crystal  case  functional  remark  ¹⁷⁷Hf Fermi contact hyperfine interaction [MHz]  axial hyperfine constant b of hafnium-177 with A∥ = a + 2b [MHz]
baddeleyite-type hafnium dioxide  substitutional W impurity at the Hf site, charge -2, spin 1, about C1 symmetry, nucleus: Hf with 7 O at 2.01 to 2.27 Å, 3.19 Å from the atom with the most spin  DD-PBE0 on HSE06 geometries  hardly checked against measurements for such a metal; this charge is never the stable one; the isotropic part lacks core polarization  10.8  0.28